| formula | system | method | remark | ⁷¹Ga C_Q magnitude averaged over all sites [MHz] | average magnitude of C_Q(⁷¹Ga) for the 20 Ga atoms bonded to 4 O [MHz] | average magnitude of C_Q(⁷¹Ga) for the 16 Ga atoms bonded to 5 O [MHz] |
|---|---|---|---|---|---|---|
| amorphous In-Ga oxide (In:Ga = 1:1) | 36 Ga atoms, defect-free, quenched sample 8 | LAK on r2SCAN geometries | such values missed their lab check; a learned potential made the glass | 17.2 | 17.2 | 17.2 |